formula & system & method & remark & IE_v [eV] \\
\hline
gaseous CHBr & name: bromomethylene & r2SCAN-D4//ωB97X-D3(BJ) & this method's mean absolute error is over its lab check's limit; a ground state's spin is unsure & 9.47 \\